First-principles data

Crystal & Symmetry & System & Functional & Remark & Result \\
\hline
LaB6 & Pm-3m & neutral B vacancy, 28-atom cell & DFT-PBEsol & - & DOS near E_F (about ±0.4 eV) 0.177 states/eV per atom \\
orthorhombic InS & Pnnm & neutral S vacancy, 32-atom cell, In-rich & DFT (LDA) & doubtful: it includes the strain energy of another functional's geometry & defect formation enthalpy ΔH_f 1.30 eV \\